Calculated properties

r2SCAN gives orthorhombic Sn<sub>5</sub>STe<sub>4</sub> [Imm2] (on the lattice of Ge5STe4) a density of states N(E) averaged over approximately E<sub>F</sub> ± 0.2 eV of 0.156 states/eV per atom.
r2SCAN predicts that tetragonal MnTiSb [P4/nmm] (+1.12% shear strain between [001] and [100]) has a density of states N(E) averaged over approximately E<sub>F</sub> ± 0.2 eV of 0.455 states/eV per atom, a strain energy E<sub>s</sub> of 0.202 meV atom⁻¹ and a shear stress component of 0.333 GPa.
LDA predicts that Nb3CoNi2Si3 [P3m1] (+1% biaxial strain in the (0001) plane) (remark: doubtful: the average over energy may be far from the value at the Fermi level itself, and can even change the other way) has a density of states N(E) averaged over approximately E<sub>F</sub> ± 0.2 eV of 0.518 states/eV per atom.
PBEsol gives orthorhombic Al<sub>5</sub>Ni<sub>2</sub>Sc [Immm] a density of states N(E) averaged over approximately E<sub>F</sub> ± 0.2 eV of 0.328 states/eV per atom.
LDA predicts that tetragonal AgFeO<sub>4</sub> [I-4] has a density of states N(E) averaged over approximately E<sub>F</sub> ± 0.2 eV of 0.632 states/eV per atom, a spin polarization around the Fermi energy of 60.43 % and a maximum local spin moment of 0.597 Bohr magnetons.
HSE06 predicts that orthorhombic PdV<sub>2</sub>Ta<sub>6</sub> [Immm] (+0.5% uniaxial strain along [010]) has a density of states N(E) averaged over approximately E<sub>F</sub> ± 0.2 eV of 0.642 states/eV per atom, a strain energy E<sub>s</sub> of 0.320 meV atom⁻¹ and a uniaxial stress (tension positive) of 1.118 GPa.
AM05 gives hexagonal AlAgMg<sub>2</sub> [P6<sub>3</sub>/mmc] a density of states N(E) averaged over approximately E<sub>F</sub> ± 0.2 eV of 0.300 states/eV per atom.
BEEF-vdW predicts that hexagonal LaGe (lanthanum monogermanide) [P6<sub>3</sub>/mmc] (started as NiAs type) has a density of states N(E) averaged over approximately E<sub>F</sub> ± 0.2 eV of 1.290 states/eV per atom.
PBEsol predicts that monoclinic Mo<sub>2</sub>P<sub>3</sub> [C2/m] has a density of states N(E) averaged over approximately E<sub>F</sub> ± 0.2 eV of 0.381 states/eV per atom.
WC predicts that tetragonal AlPt<sub>2</sub>Ca [P4/mmm] has a density of states N(E) averaged over approximately E<sub>F</sub> ± 0.2 eV of 0.400 states/eV per atom.
r2SCAN+D3(BJ) gives rhombohedral Pt<sub>2</sub>Se<sub>3</sub> [R-3m] (-3% biaxial strain in the (0001) plane) a density of states N(E) averaged over approximately E<sub>F</sub> ± 0.2 eV of 0.225 states/eV per atom, a strain energy E<sub>s</sub> of 22.18 meV atom⁻¹ and a mean biaxial stress (tension positive) of -5.746 GPa.
PBEsol predicts that orthorhombic Sb<sub>2</sub>O<sub>2</sub>Se [Immm] (at 1 GPa) has a density of states N(E) averaged over approximately E<sub>F</sub> ± 0.2 eV of 0.086 states/eV per atom.